{"compound": "aluminum vanadate (AlVO₄)", "space_group": "P3₁21", "method": "r2SCAN meta-GGA", "calculated least direct gap [eV]": 4.02}
{"compound": "CaLaAlSiN4", "space_group": "P21", "method": "HSE06 hybrid DFT", "calculated band gap [eV]": 3.2}